| Crystal | Symmetry | System | Functional | Remark | Result | experiment |
|---|---|---|---|---|---|---|
| As2SSe2 | R-3m, no. 166 | 2D form, 3 monolayers | r2SCAN+D3(BJ) | - | EA 4.5 eV | - |
| BCuPd3Sr | P6/mmm, no. 191 | neutral Pd vacancy, 36-atom supercell, referenced to the pure elements | DFT-r2SCAN | - | formation energy 2.3 eV | - |
| orthorhombic LaS2 (100) | - | 4.0 Å thick film | DFT-HSE06 | - | average nearest-neighbor distance 2.528 Å; distance between the top and bottom atomic planes of the slab 2.902 Å; minimum distance between any two atoms 2.101 Å | - |
| cheremnykhite (O14Pb3TeV2Zn3) | - | Bi-on-Pb substitution, sublattice concentration 1/6 | DFT-r2SCAN | - | total spin magnetic moment of the cell 1 μB; highest spin moment of any atom 0.360 μB | - |
| alpha-Ga2O3 | R-3c, no. 167 | B-on-Ga substitution, sublattice concentration 1/16 | RS-DDH | - | calculated largest eigenvalue gap in the neighborhood of the Fermi level 5.228 eV; calculated gap between the highest occupied and lowest unoccupied levels 5.228 eV | undoped Ga2O3 (α, corundum, R-3c): band gap 5.1 eV |
| IOPu | P4/nmm, no. 129 | - | LDA+U | - | total magnetic moment per atom 1.7 Bohr magnetons per atom | - |
| AgCdGaTe3 (010) | Cm, no. 8 | 6.7 Å thick film | DFT-PBEsol | - | E_surf 0.3 J/m2 | - |
| Ag2BeSnTe4 | I-42m, no. 121 | - | PET-MAD-S 1.6 (machine-learned potential) | - | modulus of rigidity (Hill average) 17.55 GPa; E_VRH 46.46 GPa; elastic stiffness coefficient c11 55.72 GPa; elastic stiffness coefficient c12 36.58 GPa; elastic stiffness coefficient c13 36.46 GPa; elastic stiffness coefficient c33 65.87 GPa | - |
| GaInSSe | Cm, no. 8 | 2D form, 1L | rev-vdW-DF2 | - | ionization potential (IP) 5.7 eV | - |
| Co3Fe3Ni9Pd | Pm, no. 6 | - | DFT-r2SCAN | - | mean density of states in a window of roughly ±0.4 eV centred on EF 0.778 states/eV per atom; degree of spin polarisation around EF -66.39 %; highest spin moment of any atom 3.131 μB | - |
| AlAu2BaGa (100) | I-4m2, no. 119 | 8.9 Å thick film | WC | - | calculated band gap 0.0 eV | - |
| ZrPd2In | - | (110) film, about 7 Å thick, with Al for the outermost In | DFT (LDA) | doubtful | mean density of states in a window of roughly ±0.2 eV centred on EF 0.680 states/eV per atom | - |